Calculated properties

Task: estimate the PBEsol result for a (100)-oriented Co3NiCu3 surface (I4mm) (5.0 Å film).
Answer: theoretical bandgap energy 0.00 eV

Task: estimate the PBEsol result for N_{i}^{0} in TiNbW2N4 (Amm2) (24-atom cell).
Answer: DOS within ~0.4 eV of EF 0.236 states/eV per atom

Q: What does HISS give for a (100)-oriented K2PdS2 surface (Pbam) (6.8 Å film)?
A: The theoretical bandgap energy is 2.70 eV.

Q: What does r2SCAN give for La3Cu2Zn7 (C2/m)?
A: The volume is 18.9 Å3/atom.